Formula	Case	Method	Remark	Result
mono-H-terminated Si(100)-(2×1) (one H bonded to each dimer atom)	etch step (*O)(*Si)(*SiH)SiF + HF(g) → (*O)(*SiH)SiF2 + *SiH (HF breaking the Si-Si back bond; O inserted in one of its back bonds), 1.18 nm² surface cell	rev-vdW-DF2//r²SCAN+rVV10	not checked against measurements	initial-state adsorption energy E_ads (negative values indicate binding) -0.37 eV; energy of reaction, separated reactants to product -1.37 eV
α-cristobalite SiO₂(101) with single silanols (one OH per surface Si) at 4.9 per nm²	reaction O-H* + RuCpEt(CO)2 → O-Ru(C5H5)(CO)2* + C2H6 (first ligand exchange), 1.63 nm² surface cell	HSE06-D3(BJ)//r²SCAN+rVV10	not checked against measurements	binding energy before reaction (negative if bound) -0.78 eV; reaction energy from separated reactants to separated products -0.72 eV; overall reaction energy at the best site found, separated reactants to separated products -0.80 eV; reaction energy from separated reactants to adsorbed products, before desorption -0.95 eV; desorption energy of the gaseous product 0.22 eV
H-precovered Si₀.₅Ge₀.₅(001)-(2×1), reaction site excepted, under −2.0% epitaxial strain to match Si	reaction SiH2Cl2(g) → SiH2Cl* + Cl* (dissociative adsorption) at the two atoms of one dimer (bare Si and bare Si), 2.36 nm² surface cell	ωB97M-V//r²SCAN+rVV10	not checked against measurements; one random arrangement of the alloy	binding energy before reaction (negative if bound) -0.53 eV; product energy referenced to the separated reactants -2.49 eV
Ge(100)-(2×1), with one Cl on each dimer atom	etch step (*Ge)2(*GeCl)GeCl + NH3(g) → (*Ge)2(*GeCl)Ge(NH2) + HCl(g) (NH3 replacing Cl), 1.28 nm² cell	RPBE//r²SCAN+rVV10	not checked against measurements	binding energy of the reactant to the surface (negative if bound) 0.38 eV; reaction energy from separated reactants to separated products 0.58 eV; reaction energy from separated reactants to adsorbed products 0.63 eV; desorption energy of the gas-phase product -0.05 eV